Simulation summary

Q: What does PBE0-D3(BJ) on r2SCAN+rVV10 geometries give for one Ar atom in non-crystalline SiCN hydrogenated to 39 at.% H (cell formula Si36N22C28H54) (site of lowest insertion energy in one supercell, nearest atom of the unperturbed glass 2.86 Å from its center, tightest contact Ar–H 2.88 Å) (remark: not checked against measurements; the glass is a bond-switching model)?
A: The solution energy (from the free gas, negative if bound) is -0.23 eV.

Task: estimate the DFT (r2SCAN) result for an O atom (bonded to 2 In and 2 Zn; 2.86 Å from the defect) at an O vacancy holding two H (charge +2; as one H on metal and a hydroxyl; the missing O was bonded to 2 In and 2 Zn; nearest metals Zn at 2.0 Å, In at 2.1 Å, In at 2.6 Å, Zn at 3.0 Å and Zn at 3.0 Å) in non-crystalline In-Zn oxide of metal composition In:Zn = 1:2 (remark: such values missed their lab check; a learned potential made the glass).
Answer: quadrupole coupling C_Q of ¹⁷O 2.08 MHz and field-gradient asymmetry η 0.05

Q: What does ωB97M-V/C-PCM//B3LYP-D4 give for Si–Si bond rupture in aqueous medium with F⁻ as the etching species (silicon represented by the cluster Si(OH)3–SiH2OH) (with 3 extra explicit water molecules and 1 M etchant, via an associative route) (remark: this method missed its lab check; the change with temperature is unreliable; a lower path may exist)?
A: The log10 of the Eyring rate per bond in s⁻¹ (80 °C, 1 mol/L of etchant) is 4.4.

Q: What does HSE06 on r2SCAN geometries give for the 30-degree Shockley partial in CdTe [No. 216] (Burgers vector 1/6⟨112⟩, line along ⟨110⟩, glide plane (111), core structure: glide set, unreconstructed, dipole array with cores 22 Å apart) (remark: this method missed its lab check)?
A: The highest filled level above the bulk valence band (over both cores, with a bulk gap of 1.52 eV) is 0.39 eV and the lowest empty level above the bulk valence band (over both cores, with a bulk gap of 1.52 eV) is 1.46 eV.